First-principles data

At the r2SCAN level, the 119Sn Mössbauer parameters of Ru2GaSn (Fm-3m) shows an isomer shift against CaSnO3 or SnO2 (Sn) of 1.22 mm/s and a quadrupole splitting (Sn) of 0.00 mm/s.
According to r2SCAN, La2Pd2Cu3 (C2/m) has an electrons per atom (filled shells, Cu 3d) of 9.7 and a band centre from the Fermi level (filled shells, Cu 3d) of -3.04 eV.
At the r2SCAN level, CaAg8Zn2 (C2/m) shows a plasma frequency of 5.70 eV, a rms Fermi velocity of 9.58 ×10⁵ m/s, a resistivity times mean free path of 15.2 ×10⁻¹⁶ Ω m², a lowest plasma frequency of 5.03 eV, a highest plasma frequency of 6.24 eV and a resistivity times mean free path along best axis of 13.0 ×10⁻¹⁶ Ω m².
At the r2SCAN level, Na2EuP4O12 (P4/nbm) shows a magnetisation of 0.34 T.
At the r²SCAN+rVV10 level, cesium antimonide (P6_3/mmc) shows an electron density of states mass of 0.22 m_e, an effective density of conduction states at 300 K of 2.6e+18 per cm³, a distance to the next conduction band of 1.43 eV, a hole mass of 2.0 m_e, a hole density of states mass of 3.9 m_e and an effective density of valence states at 300 K of 1.9e+20 per cm³.
According to HSE06, BaLa4Cu4FeO13 (P4/m) has a theoretical band gap of 0.00 eV.
According to r2SCAN, ordered Hf0.75Ti0.25O2 (P-1) has a shear modulus of 87.6 GPa, a Young's modulus of 228 GPa, a Poisson ratio of 0.30, a density of 8.84 g/cm³, a hydrostatic bulk modulus of 178 GPa and a universal anisotropy index of 1.0.
According to r2SCAN, TaV2Ge6 (C222) has a log moment slope with log volume of 6.67 and a hydrostatic bulk modulus of 148 GPa.
At the r2SCAN level, FePt6Ag (P4/mmm) shows a unscreened plasma energy of free electrons of 5.77 eV, a least unscreened plasma energy over polarisations of 5.36 eV, a plasmonic quality −ε1/ε2 at 633 nm of 0.62, a sunlight absorbed by an opaque piece of 26 %, a daylight through a 10 nm film of 15 % and a width of hyperbolic range of 0.00 eV.
At the r2SCAN level, Y6IrSe5 (C2/m) shows a mean interband ε2 from 800 to 2500 nm of 14.
According to r2SCAN, AgAl4 (Immm) has a width of hyperbolic range of 0.00 eV and a mean interband ε2 from 800 to 2500 nm of 48.
According to r2SCAN, Ba3Mg (Cmcm) has an electrons per atom (filled shells, Ba 5p) of 6.0 and a band centre from the Fermi level (filled shells, Ba 5p) of -14.62 eV.
At the r²SCAN+U shifted to the HSE06 gap level, Sr4FeRuO8 (Cmmm) shows a refractive index at long wavelengths of 2.24, an electronic permittivity of 5.03, a refractive index at 589 nm of 2.49, a birefringence at long wavelengths of 0.083, a birefringence at 589 nm of 0.173 and an onset of direct absorption at 1 per μm of 2.14 eV.
According to r²SCAN+rVV10, PuI2Br (Immm) has a hole mass within layers of 3.5 m_e, a hole density of states mass of 2.2 m_e, an effective density of valence states at 300 K of 8e+19 per cm³, a distance to the next valence band of its spin of 0.07 eV and a distance to the valence top of the other spin of 0.95 eV.
At the r²SCAN+U level, Ni3PtO6 (P2_1/c) shows a volume of 9.9 Å³/atom.
At the r2SCAN level, MgRh2ZnGa2 (P-3m1) shows a resistivity times mean free path along worst axis of 11.6 ×10⁻¹⁶ Ω m².
According to r2SCAN, Zr5CoPb3 (P63/mcm) has an electrons per atom (filled shells, Pb 6p) of 3.0 and a band centre from the Fermi level (filled shells, Pb 6p) of -2.60 eV.
According to r2SCAN, La3CoSn7 (Amm2) has an electrons per atom (filled shells, La 5d) of 2.3, a band centre from the Fermi level (filled shells, La 5d) of -2.25 eV, an electrons per atom (filled shells, La 4f) of 0.2, a band centre from the Fermi level (filled shells, La 4f) of -1.38 eV, an electrons per atom (filled shells, Co 3d) of 8.1 and a band centre from the Fermi level (filled shells, Co 3d) of -1.41 eV.
At the r2SCAN level, V12IrGe3 (Pmmm) shows a mean Bader charge (V) of 0.55 e, a mean Bader charge (Ir) of -2.40 e and a mean Bader charge (Ge) of -1.40 e.
At the r2SCAN level, Ba2RhO4 (I4/mmm) shows a shear modulus of 50.1 GPa, a Young's modulus of 132 GPa, a Poisson ratio of 0.32, a density of 6.86 g/cm³, a hydrostatic bulk modulus of 118 GPa and a universal anisotropy index of 0.41.
At the r²SCAN+rVV10 level, Fr2PtCl6 (Fm-3m) shows a field gradient Vzz (Fr) of 0.00 ×10²¹ V/m², a field gradient Vzz (Pt) of 0.00 ×10²¹ V/m², a field gradient Vzz (Cl) of 27.4 ×10²¹ V/m², a field gradient's asymmetry (Cl) of 0.00, a quadrupole coupling size (Cl) of 54.1 MHz and a highest NQR line (Cl) of 27.0 MHz.
According to r2SCAN, Fe2PtGe (P4/mmm) has an elastic constant (C11) of 218 GPa, an elastic constant (C12) of 172 GPa, an elastic constant (C13) of 122 GPa, an elastic constant (C33) of 263 GPa, an elastic constant (C44) of 33.8 GPa and an elastic constant (C66) of 110 GPa.
According to r2SCAN, BaSi6 (Im-3m) has a wavelength (dip in reflectance) of 670 nm and a reflectance (dip in reflectance) of 23 %.
According to r2SCAN, Pt5Cu7 (C222) has a colour CIELAB (L*) of 85, a colour CIELAB (a*) of 0.00, a colour CIELAB (b*) of 5 and a colour CIELAB (C*) of 5.